Simulation summary

Task: estimate the LAK result for CuCd$_2$GaTe$_4$ in I$\bar{4}$2m (remark: doubtful: it includes the strain energy of another functional's geometry).
Answer: E$_{form}$ -0.47 eV per atom

Task: estimate the PET-OMat-S (machine-learned potential) result for Ti$_3$Co$_3$RuAl in C222$_1$.
Answer: E$_{form}$ -0.56 eV per atom

Task: estimate the PBEsol result for Cs$_2$AuCuTe$_2$ in C2/m.
Answer: E$_{form}$ -0.61 eV per atom

Task: estimate the LDA result for Sc$_3$PdNi$_2$ in P4/mmm (remark: doubtful: it includes the strain energy of another functional's geometry).
Answer: E$_{form}$ -0.63 eV per atom

Task: estimate the r2SCAN result for ScNbCoSi2 in C2/m.
Answer: E$_{form}$ -0.74 eV per atom

Q: What does r2SCAN give for Mn$_3$Fe$_2$Pd in P3m1 (remark: not the ground state)?
A: The E$_{form}$ is 0.08 eV per atom.

Task: estimate the PET-OMat-S (machine-learned potential) result for RhSn in C2/m.
Answer: E$_{form}$ -0.39 eV per atom

Q: What does PBEsol give for YAuO3 in R-3c?
A: The E$_{form}$ is -1.65 eV per atom.

Q: What does PBEsol give for Ta4Mo2C3 in P3m1?
A: The E$_{form}$ is -0.51 eV per atom.

Task: estimate the HSE06 result for GdCu$_2$Al$_3$ in P6/mmm (remark: doubtful: it includes the strain energy of another functional's geometry).
Answer: E$_{form}$ -0.46 eV per atom

Q: What does HSE06 give for Sr$_2$RhFeSi$_2$ in P$\bar{4}$m2 (remark: doubtful: it includes the strain energy of another functional's geometry)?
A: The E$_{form}$ is -0.40 eV per atom.

Q: What does PET-OMat-S+D3(BJ) (machine-learned potential) give for ZrPt$_2$S$_2$Se$_4$ in Cm?
A: The E$_{form}$ is -0.73 eV per atom.

Task: estimate the SevenNet-l3i5 (machine-learned potential) result for Pt3Cu2Zn3 in Immm.
Answer: E$_{form}$ -0.40 eV per atom

Task: estimate the r2SCAN result for Hf2PdSi2 in P4/mbm.
Answer: E$_{form}$ -0.88 eV per atom

Q: What does PET-MAD-S 1.6 (machine-learned potential) give for RuTi4Al5 in P4/mmm?
A: The E$_{form}$ is -0.49 eV per atom.

Task: estimate the LDA result for FePb$_2$C$_6$N$_6$ in P$\bar{3}$ (remark: doubtful: it includes the strain energy of another functional's geometry).
Answer: E$_{form}$ 0.17 eV per atom